DFT results

Task: estimate the r²SCAN+DMFT at 600 K with a fixed double counting, paramagnetic result for Fe5Co2Al7 (space group P4/mmm).
Answer: paramagnetic DMFT band gap 0.0 eV, largest DMFT instantaneous local moment m_inst along the spin quantisation axis 1.86 μ_B and largest persistent on-site moment along one axis in the paramagnetic DMFT solution 1.07 μ_B

Q: What does PBEsol+DMFT at 600 K with a fixed double counting, paramagnetic give for orthorhombic Mn4Nb2Si5 (space group Ibam) (double counting: fixed, kelvin: 600)?
A: The paramagnetic DMFT band gap is 0.0 eV, the DMFT mass enhancement is 2.30, the DMFT electronic specific heat coefficient per formula unit is 80.2 mJ/(mol K²), the largest persistent on-site moment along one axis in the paramagnetic DMFT solution is 1.30 μ_B and the largest DMFT instantaneous local moment m_inst along the spin quantisation axis is 2.31 μ_B.

Task: estimate the PBEsol+DMFT at 600 K, paramagnetic result for cubic Ni2Hg2O7 (space group Fd-3m) (double counting: following, bands: pbesol, kelvin: 600).
Answer: paramagnetic DMFT band gap 0.0 eV, DMFT mass enhancement 1.03, DMFT electronic specific heat coefficient per formula unit 11.5 mJ/(mol K²), largest persistent on-site moment along one axis in the paramagnetic DMFT solution 0.05 μ_B and largest DMFT instantaneous local moment m_inst along the spin quantisation axis 1.24 μ_B

Q: What does PBEsol+DMFT at 600 K with a fixed double counting, paramagnetic give for tetragonal Al16CrTi15 (space group P4/mmm) (double counting: fixed, bands: pbesol, kelvin: 600)?
A: The paramagnetic DMFT band gap is 0.0 eV, the DMFT mass enhancement is 1.51, the DMFT electronic specific heat coefficient per formula unit is 105.4 mJ/(mol K²), the long-time local moment from DMFT is 2.02 μ_B and the equal-time local moment from DMFT is 2.8 μ_B.

Q: What does r²SCAN+DMFT at 600 K with a fixed double counting, paramagnetic give for tetragonal CuMn3Ba2Ge4 (space group P4/nmm) (double counting: fixed, kelvin: 600)?
A: The paramagnetic DMFT band gap is 0.0 eV, the largest persistent on-site moment along one axis in the paramagnetic DMFT solution is 3.53 μ_B and the largest DMFT instantaneous local moment m_inst along the spin quantisation axis is 3.69 μ_B.

Task: estimate the PBEsol+DMFT at 600 K with a fixed double counting, paramagnetic result for hexagonal IrCr (space group P-6m2).
Answer: paramagnetic DMFT band gap 0.0 eV, DMFT mass enhancement 1.50, DMFT electronic specific heat coefficient per formula unit 6.8 mJ/(mol K²), largest DMFT instantaneous local moment m_inst along the spin quantisation axis 2.27 μ_B and largest persistent on-site moment along one axis in the paramagnetic DMFT solution 0.64 μ_B

Q: What does PBEsol+DMFT at 600 K, paramagnetic give for cubic Ru3Sr2O9 (space group I23) (double counting: following, bands: pbesol, kelvin: 600)?
A: The paramagnetic DMFT band gap is 0.0 eV, the DMFT mass enhancement is 1.88, the DMFT electronic specific heat coefficient per formula unit is 34.7 mJ/(mol K²), the largest persistent on-site moment along one axis in the paramagnetic DMFT solution is 0.67 μ_B and the largest DMFT instantaneous local moment m_inst along the spin quantisation axis is 1.76 μ_B.

Task: estimate the PBEsol+DMFT at 300 K with a fixed double counting, paramagnetic result for rhombohedral NbC6 (space group R-3m) (double counting: fixed, bands: pbesol, kelvin: 300).
Answer: paramagnetic DMFT band gap 0.0 eV, DMFT mass enhancement 2.90, DMFT electronic specific heat coefficient per formula unit 23.6 mJ/(mol K²), largest persistent on-site moment along one axis in the paramagnetic DMFT solution 0.60 μ_B and largest DMFT instantaneous local moment m_inst along the spin quantisation axis 1.76 μ_B